formula & symmetry & case & method & remark & result \\
\hline
PdNiSi2 & Pmm2 & (110) surface, 11.4 Å film & r2SCAN+rVV10 & - & average DOS within approximately ±0.2 eV of the Fermi level 0.226 states/eV per atom \\
ordered Al$_{0.75}$Ga$_{0.25}$N & Pm$\bar{3}$m, cubic & Sn-for-Ga substitution, sublattice concentration 1/4 & r²SCAN & doubtful & total spin moment m$_s$ of the cell 0.273 Bohr magnetons; max. atomic spin moment m$_s$ 0.058 Bohr magnetons \\